Calculated properties

Compound & Space group & Functional & Result \\
\hline
Ba$_2$Pd$_4$AgIn$_3$ & P-4m2, no. 115 & r²SCAN & volume-specific absorption cross-section σ$_{abs}$/V of a small sphere in H₂O (400–700 nm) 30 μm²/μm³; volume-specific absorption cross-section σ$_{abs}$/V of a small sphere in H₂O (700–1350 nm) 5.8 μm²/μm³ \\
Mn$_{12}$O$_5$F$_{19}$ & P1, no. 1 & r2SCAN+U & mean Bader effective charge Q$_B$ of Mn 1.77 e; mean Bader effective charge Q$_B$ of O -1.17 e; mean Bader effective charge Q$_B$ of F -0.81 e \\
CoSnS & Pmn21 & r²SCAN & B$_0$ 117 GPa \\
Y$_2$Sc$_4$Ni$_3$C$_3$ & C2/c, no. 15 & r²SCAN & Y 4d electron count per atom (filled states) 2.0; Sc 3d electron count per atom (filled states) 1.8; centre of gravity of the occupied Sc 3d states with respect to the Fermi energy -2.14 eV; Ni 3d electron count per atom (filled states) 8.9; centre of gravity of the occupied Ni 3d states with respect to the Fermi energy -1.64 eV; C 2p electron count per atom (filled states) 3.4 \\
Mg$_3$MoN$_4$ & C2/m, no. 12 & r²SCAN & main component V$_{zz}$ of the EFG tensor at Mo 13.2 ×10²¹ V/m²; EFG asymmetry (Mo) 0.01; magnitude of C$_Q$(Mo) 7.01 MHz; highest-frequency Mo NQR line 2.10 MHz \\
Ba$_4$YMo$_3$O$_{12}$ & Immm, no. 71 & HSE06 & calculated bandgap energy 1.04 eV \\
Sr$_7$Mn$_4$O$_{13}$ & P2$_1$/c, no. 14 & r2SCAN+U & elastic constant C$_{44}$ 45.5 GPa; elastic constant C$_{55}$ 57.5 GPa; elastic constant C$_{66}$ 57.9 GPa; elastic constant C$_{15}$ -22.1 GPa; elastic constant C$_{25}$ 3.1 GPa; elastic constant C$_{35}$ -13.4 GPa \\
Ca$_4$Al$_3$Sn & Pmm2, no. 25 & r²SCAN & unscreened plasma energy of the conduction electrons 2.96 eV; lowest unscreened intraband plasma energy over electric-field directions 1.85 eV; lowest volume plasmon energy E$_p$ 11.60 eV; −ε′/ε″ (633 nm) 0.20; absorptance averaged over the solar spectrum in the opaque limit 50 %; T$_{vis}$ of a 10 nm film 36 % \\
Ag3SbCl2F6 & C2/m & r²SCAN & volume 18.3 Å³/atom \\
Cs3TcH8 & I-42m & r²SCAN & B/G 2.46; speed of longitudinal sound waves 2.86 km s⁻¹; transverse sound velocity 1.47 km s⁻¹; mean sound velocity v$_m$ 1.64 km s⁻¹; Debye temperature 190 K; κ$_{min}$ 0.49 W m-1 K-1 \\
Zr$_4$Co$_2$Al$_5$ & P2/m, no. 10 & r²SCAN & average Bader volume per Zr atom 15.5 Å³; average Bader volume per Co atom 18.0 Å³; average Bader volume per Al atom 19.5 Å³ \\
HfPtCuAl & F-43m, no. 216 & r²SCAN & lightness in the CIE L*a*b* color space 72; CIE 1976 a* coordinate 10; b* 5; chroma C* 11 \\
Ca$_2$Pt$_4$Ga$_3$Ge & P-4m2, no. 115 & r²SCAN & imaginary part of the interband dielectric function at 0.5 eV 85; imaginary part of the interband dielectric function at 0.75 eV 52; imaginary part of the interband dielectric function at 1 eV 49; imaginary part of the interband dielectric function at 1.25 eV 44; imaginary part of the interband dielectric function at 1.5 eV 32; imaginary part of the interband dielectric function at 2 eV 16 \\
K2CdP2O7 & C2/c & r²SCAN & ΔH$_f$ -2.34 eV atom⁻¹ \\
Sc$_6$CrSb$_2$ & P-62m, no. 189 & r²SCAN & reflectance at 450 nm 38 %; reflectance at 550 nm 41 %; reflectance at 633 nm 43 %; reflectance at 650 nm 42 % \\
BiCu$_2$O$_2$(AsO$_4$) & Pnma, no. 62 & r²SCAN & effective mass of electrons 14.00 m0 \\